DFT-r2SCAN predicts that anticotunnite Na2S has a calculated Kane energy at the minimum direct band gap of 2.42 eV.
r2SCAN's bands fitted to HSE06's (with spin-orbit coupling) gives Ga7AlSb8 in F-43m an E_g used (HSE06+SOC) of 0.76 eV.
the Boltzmann equation for a metal (on r2SCAN's electron-phonon coupling, with PBEsol's spin-orbit correction) gives Hf3GeN in Cmcm an electron mean free path λ at room temperature (r2SCAN, with any SOC correction) of 5.8 nm, a r2SCAN electron-phonon resistivity at room temperature, SOC-corrected where applicable of 36.74 μΩ-cm, a r2SCAN resistivity of a square wire of width 8 nm at room temperature, including any spin-orbit correction of 28.4 μΩ-cm, an electron Drude lifetime τ_D at room temperature from r2SCAN, with spin–orbit correction if any of 12.5 fs, a ratio of the largest to the smallest principal resistivity of 3.80 and a phonon-limited resistivity along the most conductive direction at room temperature of 20.05 μΩ-cm.
Boltzmann equation in r2SCAN predicts that Ca4GdSe5 in I4/mmm has a r2SCAN average phonon linewidth-to-frequency ratio at room temperature of 0.8 %.